DFT results

Calculations on tetragonal Ca2IrPdN [P4/mmm, #123] with r²SCAN yield a calcium 3d density of states at the Fermi energy per eV per calcium atom of 0.17, an iridium 5d density of states at the Fermi energy per eV per iridium atom of 0.50, a palladium 4d density of states at the Fermi energy per eV per palladium atom of 0.16 and a nitrogen 2p density of states at the Fermi energy per eV per nitrogen atom of 0.20.
Calculations on cubic Au3TiTe4 [P-43m, #215] with r2SCAN+rVV10 yield a gold 5d density of states at the Fermi energy per eV per gold atom of 0.31, a titanium 3d density of states at the Fermi energy per eV per titanium atom of 1.06, a tellurium 5s density of states at the Fermi energy per eV per tellurium atom of 0.004 and a tellurium 5p density of states at the Fermi energy per eV per tellurium atom of 0.64.
With r²SCAN, we obtain for hexagonal Ti8C3N [P63mc, #186] a titanium 3d density of states at the Fermi energy per eV per titanium atom of 0.79, a carbon 2p density of states at the Fermi energy per eV per carbon atom of 0.050 and a nitrogen 2p density of states at the Fermi energy per eV per nitrogen atom of 0.049.
Calculations on orthorhombic La3Zn3Si2 [Cmcm, #63] with r²SCAN yield a lanthanum 5d density of states at the Fermi energy per eV per lanthanum atom of 0.96, a lanthanum 4f density of states at the Fermi energy per eV per lanthanum atom of 0.061, a zinc 3d density of states at the Fermi energy per eV per zinc atom of 0.011 and a silicon 3p density of states at the Fermi energy per eV per silicon atom of 0.14.
Calculations on tetragonal ThSc4Mg3 [P4/mmm, #123] with r²SCAN yield a thorium 6d density of states at the Fermi energy per eV per thorium atom of 0.71, a thorium 5f density of states at the Fermi energy per eV per thorium atom of 0.32 and a scandium 3d density of states at the Fermi energy per eV per scandium atom of 1.33.
Calculations on tetragonal Y5Sb4Se [I4/mmm, #139] with r2SCAN+rVV10 yield an yttrium 4d density of states at the Fermi energy per eV per yttrium atom of 0.35, an antimony 5s density of states at the Fermi energy per eV per antimony atom of 0.002, an antimony 5p density of states at the Fermi energy per eV per antimony atom of 0.076 and a selenium 4p density of states at the Fermi energy per eV per selenium atom of 0.044.
With r²SCAN, we obtain for Cr4AlB6 [Cmmm] a chromium 3d density of states at the Fermi energy per eV per chromium atom of 0.62, an aluminum 3p density of states at the Fermi energy per eV per aluminum atom of 0.045 and a boron 2p density of states at the Fermi energy per eV per boron atom of 0.063.
Calculations on cubic W6AlSi [Pm-3, #200] with r²SCAN yield a tungsten 5d density of states at the Fermi energy per eV per tungsten atom of 0.50, an aluminum 3p density of states at the Fermi energy per eV per aluminum atom of 0.11 and a silicon 3p density of states at the Fermi energy per eV per silicon atom of 0.11.
With r²SCAN, we obtain for La3Ni3Si7 [Amm2] a lanthanum 5d density of states at the Fermi energy per eV per lanthanum atom of 0.31, a lanthanum 4f density of states at the Fermi energy per eV per lanthanum atom of 0.085, a nickel 3d density of states at the Fermi energy per eV per nickel atom of 0.24 and a silicon 3p density of states at the Fermi energy per eV per silicon atom of 0.20.
With r²SCAN, we obtain for Th2OsZn [P21/m] a thorium 6d density of states at the Fermi energy per eV per thorium atom of 0.70, a thorium 5f density of states at the Fermi energy per eV per thorium atom of 0.20, an osmium 5d density of states at the Fermi energy per eV per osmium atom of 0.28 and a zinc 3d density of states at the Fermi energy per eV per zinc atom of 0.011.
Calculations on MnPd12Ag3 [P4/mmm] with r²SCAN yield a manganese 3d density of states at the Fermi energy per eV per manganese atom of 0.16, a palladium 4d density of states at the Fermi energy per eV per palladium atom of 1.03 and a silver 4d density of states at the Fermi energy per eV per silver atom of 0.077.
Calculations on Ag4Zn [Immm] with r²SCAN yield a silver 4d density of states at the Fermi energy per eV per silver atom of 0.038 and a zinc 3d density of states at the Fermi energy per eV per zinc atom of 0.005.
With r²SCAN, we obtain for tetragonal Y2CuGa5 [I4mm, #107] an yttrium 4d density of states at the Fermi energy per eV per yttrium atom of 0.35, a copper 3d density of states at the Fermi energy per eV per copper atom of 0.054, a gallium 4s density of states at the Fermi energy per eV per gallium atom of 0.026 and a gallium 4p density of states at the Fermi energy per eV per gallium atom of 0.17.
With r²SCAN, we obtain for CrFe2Ir [I-4m2] a chromium 3d density of states at the Fermi energy per eV per chromium atom of 0.47, an iron 3d density of states at the Fermi energy per eV per iron atom of 0.62 and an iridium 5d density of states at the Fermi energy per eV per iridium atom of 0.28.
Calculations on orthorhombic FeRhIr2 [Pmm2, #25] with r²SCAN yield an iron 3d density of states at the Fermi energy per eV per iron atom of 0.80, a rhodium 4d density of states at the Fermi energy per eV per rhodium atom of 0.79 and an iridium 5d density of states at the Fermi energy per eV per iridium atom of 0.90.
With r2SCAN+rVV10, we obtain for tetragonal ThBi2 [P4/nmm, #129] a thorium 6d density of states at the Fermi energy per eV per thorium atom of 0.17, a thorium 5f density of states at the Fermi energy per eV per thorium atom of 0.19, a bismuth 6s density of states at the Fermi energy per eV per bismuth atom of 0.019 and a bismuth 6p density of states at the Fermi energy per eV per bismuth atom of 0.30.